Computed values

LAK on r2SCAN geometries predicts that a Ga atom (bonded to 4 O; 3.07 Å from the defect) at interstitial H (charge -1; as H on metal; nearest metals Ga at 1.5 Å, Ga at 3.0 Å, Ga at 3.1 Å, Ga at 3.1 Å and Ga at 3.2 Å) in Ga2O3 in the amorphous state (remark: such values missed their lab check; a learned potential made the glass; usually not the lowest form at this charge) has a gallium-71 quadrupolar coupling C_Q of 12.1 MHz.

LAK on r2SCAN geometries gives a Ga atom (neighbours O at 1.82, 1.85 and 1.86 Å; H at 1.60 Å; nearest metal Ga at 3.05 Å; 1.6 Å from the defect) at interstitial H (charge -1; as H on metal; nearest metals Ga at 1.6 Å, In at 1.9 Å, Ga at 2.7 Å, In at 2.9 Å and Ga at 3.0 Å) in amorphous In-Ga mixed oxide with a molar In-to-Ga ratio of 1:1 (remark: such values missed their lab check; a learned potential made the glass; usually not the lowest form at this charge) a gallium-71 quadrupolar coupling C_Q of 16.4 MHz and an EFG asymmetry parameter η of 0.21.